When Fr<sub>3</sub>Sb (#194) is calculated with r²SCAN+rVV10, the plasma frequency is 0.42 eV, the r.m.s. Fermi speed is 2.63 ×10⁵ m/s, the smallest intraband plasma frequency is 0.40 eV, the ω<sub>p</sub>,max is 0.47 eV and the best-axis ρλ is 927 ×10⁻¹⁶ Ω m².
When CrTiTe<sub>4</sub> (#12) is calculated with r²SCAN+rVV10, the plasma frequency is 3.13 eV, the r.m.s. Fermi speed is 5.36 ×10⁵ m/s, the ρ<sub>0λ</sub> product is 28.6 ×10⁻¹⁶ Ω m², the smallest intraband plasma frequency is 2.30 eV, the ω<sub>p</sub>,max is 3.73 eV and the best-axis ρλ is 20.0 ×10⁻¹⁶ Ω m².
We ran DFT (r2SCAN) on Ca<sub>4</sub>NiPt (#15) and found that its plasma frequency is 2.44 eV, its r.m.s. Fermi speed is 3.52 ×10⁵ m/s, its ρ<sub>0λ</sub> product is 31.5 ×10⁻¹⁶ Ω m², its smallest intraband plasma frequency is 2.16 eV, its ω<sub>p</sub>,max is 2.77 eV and its best-axis ρλ is 24.7 ×10⁻¹⁶ Ω m².
We ran DFT (r2SCAN) on Ir<sub>4</sub>Al (#87) and found that its plasma frequency is 3.97 eV, its r.m.s. Fermi speed is 3.17 ×10⁵ m/s, its ρ<sub>0λ</sub> product is 10.9 ×10⁻¹⁶ Ω m², its smallest intraband plasma frequency is 3.66 eV, its ω<sub>p</sub>,max is 4.54 eV and its best-axis ρλ is 8.79 ×10⁻¹⁶ Ω m².
When VMnAl (#129) is calculated with DFT (r2SCAN), the plasma frequency is 3.64 eV, the r.m.s. Fermi speed is 3.43 ×10⁵ m/s, the ρ<sub>0λ</sub> product is 14.1 ×10⁻¹⁶ Ω m², the smallest intraband plasma frequency is 2.37 eV, the ω<sub>p</sub>,max is 4.14 eV and the best-axis ρλ is 11.0 ×10⁻¹⁶ Ω m².
We ran DFT (r2SCAN) on Y<sub>3</sub>Pd<sub>3</sub>Ag<sub>2</sub> (#193) and found that its plasma frequency is 3.42 eV, its r.m.s. Fermi speed is 3.91 ×10⁵ m/s, its ρ<sub>0λ</sub> product is 17.6 ×10⁻¹⁶ Ω m², its smallest intraband plasma frequency is 3.00 eV, its ω<sub>p</sub>,max is 4.14 eV and its best-axis ρλ is 11.6 ×10⁻¹⁶ Ω m².
We ran DFT (r2SCAN) on Pt<sub>2</sub>TiSn (#63) and found that its plasma frequency is 3.86 eV, its r.m.s. Fermi speed is 4.58 ×10⁵ m/s, its ρ<sub>0λ</sub> product is 16.4 ×10⁻¹⁶ Ω m², its smallest intraband plasma frequency is 3.15 eV, its ω<sub>p</sub>,max is 4.90 eV and its best-axis ρλ is 10.9 ×10⁻¹⁶ Ω m².
When Zr<sub>2</sub>PtN (#63) is calculated with DFT (r2SCAN), the plasma frequency is 4.13 eV, the r.m.s. Fermi speed is 3.79 ×10⁵ m/s, the ρ<sub>0λ</sub> product is 11.9 ×10⁻¹⁶ Ω m², the smallest intraband plasma frequency is 3.00 eV, the ω<sub>p</sub>,max is 5.15 eV and the best-axis ρλ is 8.84 ×10⁻¹⁶ Ω m².
We ran DFT (r2SCAN) on Y<sub>2</sub>Ir<sub>3</sub>CuP<sub>4</sub> (#115) and found that its plasma frequency is 4.11 eV, its r.m.s. Fermi speed is 5.21 ×10⁵ m/s, its ρ<sub>0λ</sub> product is 16.6 ×10⁻¹⁶ Ω m², its smallest intraband plasma frequency is 2.59 eV, its ω<sub>p</sub>,max is 4.69 eV and its best-axis ρλ is 12.6 ×10⁻¹⁶ Ω m².
We ran DFT (r2SCAN) on La<sub>8</sub>InGa<sub>2</sub> (#12) and found that its plasma frequency is 2.20 eV, its r.m.s. Fermi speed is 2.74 ×10⁵ m/s, its ρ<sub>0λ</sub> product is 30.0 ×10⁻¹⁶ Ω m², its smallest intraband plasma frequency is 1.83 eV, its ω<sub>p</sub>,max is 2.55 eV and its best-axis ρλ is 23.1 ×10⁻¹⁶ Ω m².
When TmCoGe2 (Cmcm) is calculated with DFT (r2SCAN), the plasma frequency is 4.75 eV, the r.m.s. Fermi speed is 6.04 ×10⁵ m/s, the ρ<sub>0λ</sub> product is 13.5 ×10⁻¹⁶ Ω m², the smallest intraband plasma frequency is 2.65 eV, the ω<sub>p</sub>,max is 5.90 eV and the best-axis ρλ is 9.07 ×10⁻¹⁶ Ω m².
We ran DFT (r2SCAN) on Ti<sub>6</sub>PdGe<sub>2</sub> (#189) and found that its plasma frequency is 1.62 eV, its r.m.s. Fermi speed is 1.74 ×10⁵ m/s, its ρ<sub>0λ</sub> product is 35.8 ×10⁻¹⁶ Ω m², its smallest intraband plasma frequency is 1.27 eV, its ω<sub>p</sub>,max is 2.16 eV and its best-axis ρλ is 21.4 ×10⁻¹⁶ Ω m².
We ran DFT (r2SCAN) on NiCr<sub>2</sub>Te<sub>4</sub> (#227) and found that its plasma frequency is 2.64 eV, its r.m.s. Fermi speed is 3.08 ×10⁵ m/s, its ρ<sub>0λ</sub> product is 27.2 ×10⁻¹⁶ Ω m² and its transport spin polarization is -36 %.
When Ti<sub>2</sub>Ta (#191) is calculated with DFT (r2SCAN), the plasma frequency is 3.55 eV, the r.m.s. Fermi speed is 3.42 ×10⁵ m/s, the ρ<sub>0λ</sub> product is 14.4 ×10⁻¹⁶ Ω m², the smallest intraband plasma frequency is 3.20 eV, the ω<sub>p</sub>,max is 4.15 eV and the best-axis ρλ is 11.2 ×10⁻¹⁶ Ω m².
When MgPtZn<sub>2</sub> (#59) is calculated with DFT (r2SCAN), the plasma frequency is 6.63 eV, the r.m.s. Fermi speed is 9.26 ×10⁵ m/s, the ρ<sub>0λ</sub> product is 10.9 ×10⁻¹⁶ Ω m², the smallest intraband plasma frequency is 5.78 eV, the ω<sub>p</sub>,max is 7.80 eV and the best-axis ρλ is 8.22 ×10⁻¹⁶ Ω m².
When Ca<sub>3</sub>MnNb<sub>3</sub>N<sub>8</sub> (#166) is calculated with DFT (r2SCAN), the plasma frequency is 2.66 eV, the r.m.s. Fermi speed is 4.47 ×10⁵ m/s, the ρ<sub>0λ</sub> product is 32.1 ×10⁻¹⁶ Ω m², the smallest intraband plasma frequency is 1.86 eV, the ω<sub>p</sub>,max is 2.98 eV and the best-axis ρλ is 26.1 ×10⁻¹⁶ Ω m².